Computed values

r²SCAN+rVV10 gives a surface O atom (bonded to 3 Zn, and to Zn of the adsorbate; level with the adsorbate-free surface's top heavy atom) beside the adsorbed product of the step O-ZnEt* + O3 → O-Zn(CH2CH2-OOOH)* (earlier: ZnEt2 binds at O-H and loses Et as C2H6) on hydroxylated wurtzite ZnO(0001) with a bridging OH density of 5.6 × 10¹⁴ cm⁻² (coverage 0.92 × 10¹⁴ cm⁻²) (remark: the slab has an unscreened polarization field; the product may have lower forms) a shortest bond length O-Zn of 2.01 Å, a longest bond length O-Zn of 2.24 Å and a bond length O-Zn (to the adsorbate) of 1.87 Å.